AlGaN₂ [P3m1, #156] was studied in SevenNet-l3i5+D3(BJ) (machine-learned potential), where its structural energy difference relative to the Pmn21 form equals 1.03 meV per atom.